DFT (PBEsol) predicts that calcium- and silicon-codoped wurtzite AlN, with 16.7% and 16.7% of cation sites occupied, respectively ((0001) film, +2% epitaxial strain, one Al32Ca8Si8N48 SQS supercell, single-domain state) (remark: the same calculation in r2SCAN+rVV10 missed its lab check) has a piezoelectric constant d33,f of a clamped film (along its normal) of 6.66 pm/V. r2SCAN meta-GGA gives calcium- and silicon-codoped wurtzite AlN, with 8.33% and 8.33% of cation sites occupied, respectively ((0001) film, -1% epitaxial strain, one Al40Ca4Si4N48 SQS supercell, single-domain state) (remark: the same calculation in r2SCAN+rVV10 missed its lab check) a piezoelectric constant d33,f of a clamped film (along its normal) of 3.56 pm/V. DFT (PBEsol) predicts that polar orthorhombic (Pca21) Hf0.5Zr0.5O2 with Sr on 3.12% of the cation sites and compensating vacancies on 1.56% of the O sites ((001) film at +1% biaxial strain, one quasi-random Zr16Hf15SrO63 cell, single domain, axis 1 the long one and 3 along the polarization as counted from fluorite) (remark: not checked against measurements) has a piezoelectric constant d33,f of a clamped film (along its normal) of -4.87 pm/V. DFT (PBEsol) gives Y-doped wurtzite Al0.67Sc0.33N with Y on 16.7% of cation sites ((0001) film, +3% epitaxial strain, one Al24Sc16Y8N48 SQS supercell, single-domain state) (remark: the same calculation in r2SCAN+rVV10 missed its lab check) a piezoelectric constant d33,f of a clamped film (along its normal) of 26.71 pm/V. DFT (PBEsol) gives Gd-doped wurtzite GaN with Gd on 8.33% of cation sites ((0001) film, -1% epitaxial strain, one Ga44Gd4N48 SQS supercell, single-domain state) (remark: the same calculation in r2SCAN+rVV10 missed its lab check) a piezoelectric constant d33,f of a clamped film (along its normal) of 2.55 pm/V. DFT-LDA predicts that Hf0.5Zr0.5O2 (polar orthorhombic Pca2₁) doped with Sc on 6.25% of the cation sublattice and charge-balanced by vacancies on 1.56% of O sites ((111) film, 0% biaxial strain, Hf15Zr15Sc2O63 SQS cell, single domain, axis 1 = long axis, axis 3 ∥ P (fluorite reference)) (remark: not checked against measurements) has a piezoelectric constant d33,f of a clamped film (along its normal) of -1.18 pm/V. DFT-LDA gives La-doped wurtzite Al0.67Sc0.33N with La on 8.33% of cation sites ((0001) film, +2% epitaxial strain, one Al28Sc16La4N48 SQS supercell, single-domain state) (remark: the same calculation in r2SCAN+rVV10 missed its lab check) a piezoelectric constant d33,f of a clamped film (along its normal) of 19.51 pm/V. DFT (PBEsol) gives polar orthorhombic (Pca21) Hf0.5Zr0.5O2 with Si on 6.25% of the cation sites ((001) film, -3% biaxial strain, Hf15Zr15Si2O64 SQS cell, single domain, axis 1 = long axis, axis 3 ∥ P (fluorite reference)) (remark: not checked against measurements; functionals disagree widely) a piezoelectric constant d33,f of a clamped film (along its normal) of 0.01 pm/V. r2SCAN meta-GGA predicts that ZrO2 (polar orthorhombic Pca2₁) doped with La on 6.25% of the cation sublattice and charge-balanced by vacancies on 1.56% of O sites ((001) film, -1% biaxial strain, Zr30La2O63 SQS cell, single domain, axis 1 = long axis, axis 3 ∥ P (fluorite reference)) (remark: not checked against measurements) has a piezoelectric constant d33,f of a clamped film (along its normal) of -3.29 pm/V. DFT-LDA gives HfO2 (polar orthorhombic Pca2₁) doped with Be on 3.12% of the cation sublattice and charge-balanced by vacancies on 1.56% of O sites ((111) film, +2% biaxial strain, Hf31BeO63 SQS cell, single domain, axis 1 = long axis, axis 3 ∥ P (fluorite reference)) (remark: not checked against measurements) a piezoelectric constant d33,f of a clamped film (along its normal) of 0.29 pm/V. r2SCAN+rVV10 predicts that Cd-doped wurtzite ZnO with Cd on 25% of cation sites ((0001) film, -2% epitaxial strain, one Zn36Cd12O48 SQS supercell, single-domain state) (remark: this method missed its lab check) has a piezoelectric constant d33,f of a clamped film (along its normal) of 5.31 pm/V. DFT (PBEsol) predicts that Mg-doped wurtzite ZnO with Mg on 33.3% of cation sites ((0001) film, +3% epitaxial strain, one Zn32Mg16O48 SQS supercell, single-domain state) (remark: the same calculation in r2SCAN+rVV10 missed its lab check) has a piezoelectric constant d33,f of a clamped film (along its normal) of 17.85 pm/V. DFT (PBEsol) predicts that polar orthorhombic (Pca21) ZrO2 with Ti on 25% of the cation sites (fully relaxed, one Zr24Ti8O64 special quasirandom structure (SQS), single-domain, x_1 along the long axis and x_3 along P, with P referenced to fluorite) (remark: not checked against measurements; functionals disagree widely) has a piezoelectric constant d33,f of a clamped film (along c) of -8.23 pm/V. r2SCAN meta-GGA predicts that polar orthorhombic (Pca21) Hf0.5Zr0.5O2 with Ce on 6.25% of the cation sites ((111) film at -3% biaxial strain, one quasi-random Hf15Zr15Ce2O64 cell, single domain, axis 1 the long one and 3 along the polarization as counted from fluorite) (remark: not checked against measurements) has a piezoelectric constant d33,f of a clamped film (along its normal) of -5.72 pm/V. DFT (PBEsol) gives polar orthorhombic (Pca21) Hf0.5Zr0.5O2 with Ti on 18.8% of the cation sites (fully relaxed, one Hf13Zr13Ti6O64 special quasirandom structure (SQS), single-domain, x_1 along the long axis and x_3 along P, with P referenced to fluorite) (remark: not checked against measurements) a piezoelectric constant d33,f of a clamped film (along c) of -6.80 pm/V. r2SCAN+rVV10 gives charge-compensated W-doped polar orthorhombic Hf0.5Zr0.5O2 (Pca2_1) with W on 12.5% and vacancies on 6.25% of the cation sites (fully relaxed, one Zr14Hf12W4O64 special quasirandom structure (SQS), single-domain, x_1 along the long axis and x_3 along P, with P referenced to fluorite) (remark: not checked against measurements; the polar phase is strongly distorted; functionals disagree widely) a piezoelectric constant d33,f of a clamped film (along c) of -3.72 pm/V. r2SCAN+rVV10 predicts that wurtzite AlN with Zn on 16.7% of the cation sites and Ti on 16.7% of the cation sites ((0001) film at +1% biaxial strain, one quasi-random Al32Zn8Ti8N48 cell, single domain) (remark: this method missed its lab check) has a piezoelectric constant d33,f of a clamped film (along its normal) of 7.09 pm/V. DFT (PBEsol) gives polar orthorhombic (Pca21) ZrO2 ((101) film at -1% biaxial strain, single domain, axis 1 the long one and 3 along the polarization as counted from fluorite) (remark: not checked against measurements) a piezoelectric constant d33,f of a clamped film (along its normal) of -4.90 pm/V. r2SCAN meta-GGA predicts that polar orthorhombic (Pca21) ZrO2 with Ge on 6.25% of the cation sites ((001) film at 0% biaxial strain, one quasi-random Zr30Ge2O64 cell, single domain, axis 1 the long one and 3 along the polarization as counted from fluorite) (remark: not checked against measurements) has a piezoelectric constant d33,f of a clamped film (along its normal) of -4.61 pm/V. r2SCAN meta-GGA predicts that wurtzite ZnO with Mg on 16.7% of the cation sites ((0001) film at +2% biaxial strain, one quasi-random Zn40Mg8O48 cell, single domain) (remark: the same calculation in r2SCAN+rVV10 missed its lab check) has a piezoelectric constant d33,f of a clamped film (along its normal) of 10.16 pm/V. r2SCAN meta-GGA predicts that B-doped wurtzite GaN with B on 8.33% of cation sites ((0001) film, -2% epitaxial strain, one Ga44B4N48 SQS supercell, single-domain state) (remark: the same calculation in r2SCAN+rVV10 missed its lab check) has a piezoelectric constant d33,f of a clamped film (along its normal) of 0.31 pm/V. r2SCAN meta-GGA predicts that ZrO2 (polar orthorhombic Pca2₁) doped with Gd on 6.25% of the cation sublattice and charge-balanced by vacancies on 1.56% of O sites ((001) film, +2% biaxial strain, Zr30Gd2O63 SQS cell, single domain, axis 1 = long axis, axis 3 ∥ P (fluorite reference)) (remark: not checked against measurements) has a piezoelectric constant d33,f of a clamped film (along its normal) of -5.08 pm/V. DFT (PBEsol) gives Sc-doped wurtzite AlN with Sc on 25% of cation sites ((0001) film, -1% epitaxial strain, one Al36Sc12N48 SQS supercell, single-domain state) (remark: not checked against measurements) a piezoelectric constant d33,f of a clamped film (along its normal) of 8.10 pm/V. r2SCAN meta-GGA predicts that 6.25% Si-substituted polar orthorhombic HfO2 (Pca21) with layer-by-layer dopant filling of adjacent cation planes normal to b (at zero stress, Hf30Si2O64 supercell without domain walls, tensor axes: 1 long axis, 3 along P (P = 0 in fluorite)) (remark: not checked against measurements; the polar phase is strongly distorted; linear only in small strains) has a piezoelectric constant d33,f of a clamped film (along c) of -3.02 pm/V.